Simulation summary

Formula  Space group  System  Functional  Remark  Result
fluorinated C-type Y2O3(111), 9.3 F per nm²  -  etch step *YF3 + HF(g) → *YF3-F + H (on 1 O), where F is shared with Y (HF splitting its H-F bond), 1.94 nm² supercell  transition-state theory on RPBE//r2SCAN+rVV10  not checked against measurements; the surface has many forms, and lower ones may exist  common logarithm of the rate in s⁻¹ per empty site for crossing the barrier from the gas at 1 Torr and 250 °C -4.3; common logarithm of the rate in s⁻¹ per empty site for crossing the barrier from the gas at 1 Torr and 600 °C -1.4; log10 of the rate constant in s⁻¹ for reaction from the adsorbed state at 25 °C -5.9; log10 of the rate constant in s⁻¹ for reaction from the adsorbed state at 250 °C 2.2; log10 of the rate constant in s⁻¹ for reaction from the adsorbed state at 600 °C 6.5
ordered Hf0.5Zr0.5O2  Pc, monoclinic  La–Ti complex (LaHf–TiHf), polar orthorhombic phase, Hf and Zr in alternate (001) planes, charge 0, spin 1/2, about C1 symmetry, nucleus: Zr with 7 O at 2.03 to 2.29 Å, 2.26 Å from the atom with the most spin  DFT-HSE06  not checked against measurements; a lower, rearranged state exists  quadrupolar coupling constant of ⁹¹Zr -32.8 MHz; asymmetry parameter η 0.47
gaseous (SiCl3)2O  -  name: hexachlorodisiloxane  CCSD(T)//ωB97X-D3(BJ)  -  vertical ionization potential 12.01 eV; first adiabatic ionization energy 11.04 eV; electron affinity (adiabatic) 0.67 eV
a-InGaZnO4 (6.9 OH/nm²)  -  band of the Si-O stretch of O bonded to Ga and Si (mixed with the Ga-O stretch of O bonded to Ga and Si; one mode per cell) at the reacting site before the step O-SiH3* + H2O → O-SiH2(OH)* + H2 (earlier: SiH3(NiPr2) binds at O-H and loses NiPr2 as HNiPr2), 1.2 nm² supercell  rev-vdW-DF2  one small patch, and a learned potential made the glass  d_avg of the bonds involved in the stretching mode 1.639 Å
SiH3Cl adsorbed on Si-terminated IrSi(011) (axes b < a < c) precovered with 5.1 F per nm²  -  1.57 nm² cell  rev-vdW-DF2  this method missed its lab check on clean surfaces; it may split as it lands  E_ads (negative if bound) -0.60 eV
Al(CH3)3 adsorbed on Al-precovered Mo(321) with 5.4 Al atoms per nm²  -  1.11 nm² surface supercell  rev-vdW-DF2  this method missed its lab check on clean surfaces; an adsorbed state may be short-lived; it may split as it lands  E_ads (negative if bound) -1.62 eV; ΔE_ads relative to the clean surface (positive = weaker adsorption) 0.84 eV
CoCl2(10-14)  -  reaction Co* + 2 Cl* + H2O(g) → Co vacancy + CoCl(OH)(g) + HCl(g) at a top Co atom (originally bonded to 5 Cl), 1.49 nm² cell  HSE06-D3(BJ)//r2SCAN+rVV10  r2SCAN+rVV10 missed its lab check on which materials etch  energy change of the overall reaction per etched atom 3.90 eV
monoclinic HfO2  -  C–Nb complex (CO–NbHf), charge +2, spin 1/2, on the O site with 3 Hf at a mean 2.08 Å, about C1 symmetry, nucleus: Hf with 7 O at 2.02 to 2.24 Å, 3.1 Å from the atom with the most spin  PBEsol on HSE06 geometries  hardly checked against measurements for such a metal; the isotropic part lacks core polarization  isotropic hyperfine coupling constant of ¹⁷⁷Hf 32.2 MHz; dipolar ¹⁷⁷Hf hyperfine coupling constant T (A∥ = a_iso + 2T) 2.35 MHz
wurtzite ZnO  P6_3mc, hexagonal  As at the O position (AsO), total magnetic moment 0 μB for q = +3 and 1 μB for q = +2  DFT-r2SCAN  it has rearranged away from the named sites; the same atoms are lower as another defect; a lower electronic state was found; one charge is never the lowest (negative U); one vibration describes it poorly; such barriers missed their lab check, and real ones can be far lower  classical activation energy for hole capture at charge +2, from the CC diagram 0.90 eV
monoclinic ZrO2  -  Cl–vacancy complex (ClO–VO), charge 0, spin 1/2, on the O site with 3 Zr at a mean 2.09 Å and the O site with 3 Zr at a mean 2.09 Å, about C1 symmetry, nucleus: Zr with 7 O at 2.06 to 2.25 Å, 3.36 Å from the atom with the most spin  DFT-HSE06  hardly checked against measurements for such a metal; the orbital term is left out, and may be large; the isotropic part lacks core polarization  ⁹¹Zr anisotropic hyperfine coupling constant b (A∥ = a + 2b) 0.67 MHz
RhCl(CO)2 adsorbed on the Rh(211) surface precovered with 7.5 × 10^14 NH/cm²  -  1.07 nm² surface supercell  RPBE//rev-vdW-DF2  the same calculation in rev-vdW-DF2 missed its lab check on clean surfaces; the layer rearranges into a higher form than its reference, and a lower one may exist; an adsorbed state may be short-lived  E_ads (negative if bound) -1.37 eV
nonpolar orthorhombic Pbcn polymorph of Hf0.5Zr0.5O2 in which La occupies 3.12% of the metal positions and F occupies 1.56% of the anion positions  -  cell and ions relaxed to zero stress, single Zr16Hf15LaO63F SQS cell  HSE06 on r2SCAN+rVV10 geometries  not checked against measurements  E − E_Pca2_1 16.4 meV per formula unit
the aqueous cleavage of the Si-Ge bond of SiH2(GeH3)-GeH3 (a cluster model of SiGe) by F⁻  -  2 further explicit waters, etchant at 1 mol/L, an alternative to the lowest path found, associative path  ωB97M-V/SMD//B3LYP-D4  this method missed its lab check; rough, as a constrained structure stands in for a saddle; ωB97M-V's barriers for Ge and SiGe are far above those from measured etch rates  largest free energy barrier at 25 °C measured from the reactants or any preceding minimum 65.2 kJ mol⁻¹
amorphous In-Zn oxide (In:Zn = 1:2)  -  H atom (neighbours Zn at 1.72 Å (which has 4 O), Zn at 1.87 Å (3 O); nearest O at 2.65 and 2.66 Å) at an O vacancy with one H 2.9 Å away (charge -1; as H on metal; the missing O was bonded to 4 Zn; the metals nearest to the vacant site are Zn at 1.5 Å, Zn at 1.6 Å, Zn at 1.8 Å, Zn at 2.3 Å and Zn at 3.2 Å)  DFT-r2SCAN  such values missed their lab check, which had only other elements; a learned potential made the glass; it may ionize in a larger cell; metals trap two of the electrons, and in HSE06 such forms are almost never as stable as charge +1  ²H quadrupolar coupling constant (C_Q) 0.043 MHz; electric field gradient asymmetry parameter 0.35
zinc-blende GaAs  F-43m  B on Ga's site next to interstitial H, charge 0, spin 1/2, about C3v symmetry, nucleus: B with 1 H at 1.23 Å and 3 As at 2.12 Å, part of the defect, 3.25 Å from the atom with the most spin  PBEsol on HSE06 geometries  -  isotropic ¹¹B hyperfine coupling constant 87.4 MHz; A_dip(¹¹B) (A∥ = A_iso + 2A_dip) 10.5 MHz; e²qQ/h for ¹¹B -1.26 MHz; integrated spin magnetization in the atom's Voronoi volume 0.105 electrons
gaseous MnCp(CO)(PF3)⁻  -  doublet, anion of: carbonyl(cyclopentadienyl)(trifluorophosphine)manganese  ωB97X-D3(BJ)  -  Mn partial atomic charge (Hirshfeld) -0.09 e; q_Hirshfeld(Cp) -0.29 e; charge on the carbonyl ligand from Hirshfeld population analysis -0.32 e; PF3 Hirshfeld charge -0.30 e; integrated spin density on the Mn atom (Hirshfeld partitioning) 1.19; Hirshfeld ρ_spin(Cp) 0.04
Ta  Im-3m, cubic  randomly distributed substitutional Rh on Ta sites, 3.0 defects per 100 lattice sites  DFT-PBEsol  -  typical spacing from one rhodium atom to the closest other rhodium atom 4.71 Å; typical shortest Rh–Ta distance for each Rh atom 2.78 Å; typical spacing from one tantalum atom to the closest other tantalum atom 2.81 Å
hydroxylated α-cristobalite SiO2(101) (single silanols, 4.9 OH/nm²)  -  C atom (in C5H5FeO3; bonded to H, O and 2 C; one of 2 alike) of the adsorbed product of the step O-Fe(C5H5)* + O3 → O-Fe(C5H5O3)* (earlier: FeCp2 binds at O-H and loses Cp as CpH), surface coverage 0.61 nm⁻²  r2SCAN ΔSCF on r2SCAN+rVV10 geometries  not checked against measurements; the product may have lower forms; less sure, as electrons probably drifted into a level that the hole pulls down  core-level C 1s binding-energy shift (relative to C bonded to H, 2 C and Fe in gaseous FeCp2) 1.95 eV; final-state (screening) part of the C 1s shift (relative to C bonded to H, 2 C and Fe in gaseous FeCp2) -0.21 eV
As vacancy near the HfO2/Ga-terminated GaAs(001) interface  -  site 7.6 Å inside GaAs from interface 1, where the upper (001) face of GaAs, terminated by cations, meets HfO2, with 4 Ga nearest neighbours  DFT-HSE06  one site in one model; a metastable level; this method missed its lab check  thermodynamic transition level ε(0/-1) relative to the valence band maximum of amorphous HfO2 2.68 eV; trap depth below the conduction band of amorphous HfO2, 0/-1 transition 2.87 eV
(110)-oriented CuCl surface  -  ligand transfer Cl* + Hacnac → acnac* + HCl (acnac = 4-iminopent-2-en-2-olate), which hands acnac to a top Cu atom (originally bonded to 3 Cl), surface unit cell of 1.60 nm²  HSE06-D3(BJ)//r2SCAN+rVV10  not checked against measurements; the whole slab distorted, so it may not be the real surface  ΔE (separated reactants → separated products, most stable surface structure found) 0.64 eV
N on O's site near the interface of amorphous SiO2 on amorphous InGaZnO4  -  6.5 Å into the amorphous InGaZnO4 from interface 1, at a site bonded to 1 Ga + 1 In + 1 Zn  DFT-HSE06  one site in one model; a metastable level; the glass itself may hold the carrier; includes a wider rearrangement of the stack; its depth differs with its charge; this method missed its lab check  thermodynamic transition level ε(+1/0) relative to the valence band maximum of amorphous SiO2 2.43 eV; trap depth below the conduction band of amorphous SiO2, +1/0 transition 5.04 eV
zincblende AlAs  F-43m, cubic  Be–vacancy complex (BeAl–VAs), charge +2, atom: Be with 3 As at 2.21 Å, part of the defect  r2SCAN ΔSCF  such values missed their lab check, which had only other elements; one k-point can split like atoms by about 0.3 eV; functionals differ on Be's initial-state shifts  initial-state contribution to the Be 1s core-level shift relative to substitutional Be on the Al site in charge state -1 1.13 eV
product complex for the gas-phase abstraction reaction TiBr4 + GeH3 → TiBr3 + GeH3Br  -  spin multiplicity 2  PBE0-D3(BJ)//ωB97X-D3(BJ)  not checked against measurements  enthalpy relative to the separated reactants at 298 K -104.6 kJ mol⁻¹
free-standing slab model of the anatase (I41/amd) TiO2 (101) surface containing 6 cation layers  -  2×1 cell, bare, 2 Nd and 1 V_O per 39 Å² cell with Nd substituted for Ti, dopants in the outermost cation layer  r2SCAN+rVV10  not checked against measurements  mean change on doping in the bond vectors of cation layer 1, counted from the face near the dopants 0.90 Å; mean change on doping in the bond vectors of cation layer 2, counted from the face near the dopants 0.29 Å; mean change on doping in the bond vectors of cation layer 3, counted from the face near the dopants 0.09 Å; mean change on doping in the bond vectors of cation layer 4, counted from the face near the dopants 0.04 Å; mean change on doping in the bond vectors of cation layer 5, counted from the face near the dopants 0.02 Å; mean change on doping in the bond vectors of cation layer 6, counted from the face near the dopants 0.01 Å